Computed values

HSE06 predicts that Y3CuSiS7 (space group P63, No. 173) has a heat of formation of -1.7 eV/atom.
r²SCAN gives Sc6GeTe3S2 (space group C2, No. 5) a heat of formation of -1.5 eV/atom.
LDA predicts that PuPd2 (space group Fd-3m, No. 227) (remark: doubtful: it includes the strain energy of another functional's geometry) has a heat of formation of -0.5 eV/atom.
PBEsol gives Zn3Sb2O6 (space group P21/c, No. 14) a heat of formation of -1.4 eV/atom.
rSCAN predicts that SrCaSi (space group F-43m, No. 216) (remark: doubtful: it includes the strain energy of another functional's geometry) has a heat of formation of -0.5 eV/atom.
r2SCAN+D4 predicts that ordered LiBr0.5I0.5 (space group I-42d, No. 122) (remark: doubtful: it includes the strain energy of another functional's geometry) has a heat of formation of -1.7 eV/atom.
MACE-MPA-0 (machine-learned potential) predicts that Cr2Mn3Al (space group P4/mmm, No. 123) has a heat of formation of -0.2 eV/atom.
HSE06 predicts that ZrAg4 (space group I4/m, No. 87) (remark: doubtful: it includes the strain energy of another functional's geometry) has a heat of formation of 0.0 eV/atom.
PBEsol gives Cs2K2CdAs2 (space group R-3m, No. 166) a heat of formation of -0.4 eV/atom.
rSCAN predicts that Ti3Si2 (space group P4/mbm, No. 127) (remark: doubtful: it includes the strain energy of another functional's geometry) has a heat of formation of -0.8 eV/atom.
PET-OMat-S+D3(BJ) (machine-learned potential) predicts that Be3Se2S (space group C2/m, No. 12) has a heat of formation of -0.8 eV/atom.
SevenNet-0 (machine-learned potential) predicts that K3P (space group P63/mmc, No. 194) has a heat of formation of -0.2 eV/atom.
r²SCAN gives Cs2LiAlH6 (space group Fm-3m) a heat of formation of -0.3 eV/atom.
PBEsol gives CdSnO3 (space group Pnma, No. 62) a heat of formation of -1.5 eV/atom.
PBEsol predicts that Co4InSn4Pb3 (space group Amm2, No. 38) has a heat of formation of 0.0 eV/atom.
r2SCAN+rVV10 gives Ta2NbWRu2 (space group Cmmm, No. 65) (remark: doubtful: it includes the strain energy of another functional's geometry) a heat of formation of -0.3 eV/atom.
MACE-MPA-0 (machine-learned potential) predicts that HfTiTaPd (space group P4mm, No. 99) has a heat of formation of -0.3 eV/atom.
r2SCAN+rVV10 gives TiTaNiAu (space group P4mm) a heat of formation of -0.3 eV/atom.
BLYP gives Pd2Ni6N (space group Fm-3m, No. 225) (remark: doubtful: it includes the strain energy of another functional's geometry) a heat of formation of 0.1 eV/atom.
SevenNet-0 (machine-learned potential) predicts that ScInSi2O7 (space group Imma) has a heat of formation of -2.6 eV/atom.
r²SCAN gives Pt6AgAu3Cu4 (space group P1, No. 1) a heat of formation of 0.0 eV/atom.
r2SCAN+SOC gives YTiNbIr2 (space group I-4m2, No. 119) a heat of formation of -0.8 eV/atom.
r2SCAN+D3(BJ) gives Zr3Au2Al (space group Fd-3m) a heat of formation of -0.5 eV/atom.
rVV10 gives LiMgWPd9 (space group I4/mmm) (remark: doubtful: it includes the strain energy of another functional's geometry) a heat of formation of -0.2 eV/atom.
AM05 gives Sr4SiGeO8 (space group Cmmm, No. 65) a heat of formation of -2.8 eV/atom.
HSE06 gives Ba2Sc2Au2TeSe5 (space group Pm, No. 6) a heat of formation of -1.5 eV/atom.
PBEsol gives Sr2ZnPBi (space group P21/m, No. 11) a heat of formation of -0.8 eV/atom.
LDA predicts that Mn5Cr3Co4Ge4 (space group P-43m) (remark: doubtful: it includes the strain energy of another functional's geometry) has a heat of formation of -0.1 eV/atom.
PET-MAD-S 1.6 (machine-learned potential) predicts that K2SiF2Br2Cl2 (space group Fmmm, No. 69) has a heat of formation of -2.2 eV/atom.
HSE06 predicts that MnB4 (space group Pnnm, No. 58) has a heat of formation of 0.0 eV/atom.
r2SCAN+rVV10 gives TlCuBiCl6 (space group C2) (remark: doubtful: it includes the strain energy of another functional's geometry) a heat of formation of -1.0 eV/atom.
r2SCAN+rVV10 predicts that Cs2RbCr3Se6 (space group Cm) has a heat of formation of -1.1 eV/atom.